First-principles data

1. YZr5O12 (P1): HSE06, on the structure from r²SCAN electronic permittivity 4.96
2. BaCa2(CO3)2F2 (Cmcm): HSE06 electronic permittivity 2.47, lowest optical vibration at Γ 66 cm⁻¹, highest vibration at Γ, with the longitudinal shift 1626 cm⁻¹
3. Gd2SiO5 (P21/c): HSE06, on the structure from r²SCAN electronic permittivity 3.47
4. FeVSbO6 (P42nm): HSE06, on the structure from r²SCAN+U electronic permittivity 5.46